First-principles data

r²SCAN run on AlTa4GeC2 (space group P-6m2) finished: plasma energy ħω_p = 4.56 eV, root-mean-square Fermi velocity = 6.03 ×10⁵ m/s, electrical resistivity times electron MFP = 15.4 ×10⁻¹⁶ Ω m², smallest intraband plasma frequency = 2.07 eV, Drude plasma energy (maximum over directions) = 5.39 eV, product of bulk resistivity and mean free path (ρ0λ) along the optimal axis = 11.2 ×10⁻¹⁶ Ω m²
r²SCAN run on La4AuSn (space group P21/m) finished: plasma energy ħω_p = 1.98 eV, root-mean-square Fermi velocity = 2.26 ×10⁵ m/s, electrical resistivity times electron MFP = 30.4 ×10⁻¹⁶ Ω m², smallest intraband plasma frequency = 1.87 eV, Drude plasma energy (maximum over directions) = 2.15 eV, product of bulk resistivity and mean free path (ρ0λ) along the optimal axis = 26.5 ×10⁻¹⁶ Ω m²
r²SCAN run on Sn2AgPdLa (space group I-4m2) finished: plasma energy ħω_p = 5.19 eV, root-mean-square Fermi velocity = 8.09 ×10⁵ m/s, electrical resistivity times electron MFP = 15.3 ×10⁻¹⁶ Ω m², smallest intraband plasma frequency = 4.61 eV, Drude plasma energy (maximum over directions) = 6.19 eV, product of bulk resistivity and mean free path (ρ0λ) along the optimal axis = 11.0 ×10⁻¹⁶ Ω m²
r²SCAN run on CoFe6Mn (space group R-3m) finished: plasma energy ħω_p = 4.87 eV, root-mean-square Fermi velocity = 5.10 ×10⁵ m/s, electrical resistivity times electron MFP = 14.5 ×10⁻¹⁶ Ω m², smallest intraband plasma frequency = 4.71 eV, Drude plasma energy (maximum over directions) = 5.18 eV, product of bulk resistivity and mean free path (ρ0λ) along the optimal axis = 13.9 ×10⁻¹⁶ Ω m²